Calculated properties

## FeVP2S6 [C2], -1% biaxial strain in the (001) plane
DFT (LDA) results
largest local spin magnetic moment μ_spin: 2.906 μB

## TlAl3Mg10 [Cm]
DFT-r2SCAN results
density of states within about 0.4 eV of the Fermi energy: 0.343 states/eV per atom

## Mo2SSe3 [P3m1]
PBE+D3(BJ) results
length of lattice vector a: 3.244 angstrom
lattice parameter c: 12.56 angstrom
mass density: 6.685 g/cm3
average nearest-neighbor distance ⟨d_NN⟩: 2.486 angstrom
minimum distance from Mo to its nearest neighbors: 2.412 angstrom
longest Mo–neighbour distance in the first coordination sphere: 2.530 angstrom

## NiAu2Fe [P4/mmm]
LAK results
remark: not the ground state
density of states within about 0.2 eV of the Fermi energy: 0.911 states/eV per atom
mean Fermi velocity ⟨v_F⟩: 3.004 10⁵ m/s
DOS spin polarization near E_F: -72.77 %
largest local spin magnetic moment μ_spin: 3.388 μB

## TaAlBa2O6 [P4/mmm]
MS2 results
harmonic average of the effective mass of holes over crystal directions: 1.424 m_e

## HfIr2NiSi4 [Pm]
DFT-r2SCAN results
average distance from the Ir site to its 10 nearest neighbors: 2.674 angstrom

## NiCo4Fe5 [P4/mmm], +1% biaxial strain in the (001) plane, other dimensions held
DFT-PBEsol results
density of states within about 0.2 eV of the Fermi energy: 0.938 states/eV per atom
DOS spin polarization near E_F: -69.82 %
largest local spin magnetic moment μ_spin: 2.741 μB
mean in-plane stress σ_∥ (positive = tensile): 4.421 GPa

## PdNi3Ge2Si2 [Pm], at 5 GPa
DFT-PBE results
volume: 13.4 A^3/atom

## ordered Si2.5Ge0.5C2 [R3m]
rev-vdW-DF2 results
formation energy: -0.03 eV/atom

## Al3GaN2P2 [Pm]
DFT-PBE results
harmonic average of the effective mass of holes over crystal directions: 0.437 m_e
Hill-averaged shear modulus G_H: 66.61 GPa
E_VRH: 168.5 GPa
Poisson's ratio (Voigt–Reuss–Hill average): 0.265
empirically predicted hardness H_V: 10.06 GPa

## α-Ge3N4, -2% biaxial strain in the (10-10) plane
DFT-PBEsol results
lattice parameter c: 5.832 angstrom
mass density: 5.345 g/cm3
average nearest-neighbor distance ⟨d_NN⟩: 1.820 angstrom
minimum distance from N to its nearest neighbors: 1.809 angstrom
longest N–neighbour distance in the first coordination sphere: 1.848 angstrom
out-of-plane strain normal to (10-10): 1.516 %
observed: unstrained Ge3N4 (α, P31c): a = 8.196, c = 5.93 Å, density 5.25 g/cm³

## Sn2Co2CuAg3 [Amm2]
DFT-PBEsol results
length of lattice vector a: 4.503 angstrom
lattice constant b: 5.704 angstrom
lattice parameter c: 9.731 angstrom
mass density: 9.864 g/cm3
average nearest-neighbor distance ⟨d_NN⟩: 2.642 angstrom
minimum distance from Co to its nearest neighbors: 2.412 angstrom